formula	system	theory	Ga–F distance (bond broken in the reaction) [Å]	Ga-F Mayer bond order (bond broken by the reaction)	Si–Cl distance (bond broken in the reaction) [Å]	Si-Cl Mayer bond order (bond broken by the reaction)	r(Ga–Cl) for the bond made in the reaction [Å]	MBO(Ga–Cl) for the bond formed during the reaction
complex of GaClF2 with SiCl3F formed when GaF3 and SiCl4 exchange ligands in the gas phase	spin singlet	ωB97X-D3(BJ)	2.17	0.21	4.83	0.00	2.10	1.18